Computed values

When Cu3Sc2IrO6 (C2/m) is calculated with r2SCAN+U, the calculated smallest direct gap is 2.22 eV.

When the (110) surface of Co2NiGe3 (Cmmm) is calculated with r2SCAN, the surface formation energy is 1.47 J m-2.

We ran r2SCAN on AgHgCdGaS4 (Pc) and found that its hydrogenic donor ionization energy ED is 15.5 meV, its hydrogenic donor radius is 40.5 Å and its total (electronic + ionic) dielectric constant ε0 for screening of a point charge is 11.5.

When trigonal ordered Ga0.25Al0.75Te (P3m1) is calculated with HSE06, the calculated band-gap energy is 1.34 eV.

We ran r2SCAN on trigonal Ni2Hf3S6 (P31m) and found that its shear modulus G is 52 GPa and its elastic modulus (E) is 131 GPa.

When Ba2LaC10O3 (Pmm2) is calculated with r2SCAN, the cell volume per atom is 14.3 A^3/atom.

We ran r2SCAN+rVV10 on the (0001) facet of rhombohedral MgPdO3 (R-3) and found that its ionisation energy is 7.88 eV.

When hexagonal MoB4 (P6_3/mmc) is calculated with r2SCAN, the formation energy is -0.26 eV/atom.

When the (112) facet of tetragonal BiPtO (P4/nmm) is calculated with r2SCAN+rVV10, the surface formation energy is 0.56 J m-2.

We ran r2SCAN on Pr2Hf2O7 (Fd-3m) and found that its cell volume per atom is 14.0 A^3/atom.

When Sr4RuO6 (R-3c) is calculated with r2SCAN, the bulk modulus K is 106 GPa.

We ran r2SCAN+rVV10 on the (21-31) facet of rhombohedral Na3(OH)Te (R3m) (remark: may be polar) and found that its surface formation energy is 0.50 J m-2.

When Cr3N4 (P-6m2) is calculated with r2SCAN, the maximum atomic magnetic moment μ_max is 1.83 μB, the saturation magnetic polarisation Js is 0.00 T, the absolute spin polarisation at the Fermi level is 0.00 % and the E(lowest non-FM order) − E(FM) is -26 meV per magnetic atom.

When tetragonal PaCoC (P4_2/mmc) is calculated with r2SCAN, the magnetization M is 0.00 μ_B/atom.

We ran r2SCANh on tetragonal Sr7CuSn8O24 (P4mm) and found that its formation energy is -2.31 eV/atom.

We ran r2SCAN on rhombohedral Ba4PtO6 (R-3c) and found that its density is 7.25 g/cc, its energy relative to competing phases is -27 meV per atom and its crystal binding energy relative to isolated atoms is 5.17 eV/atom.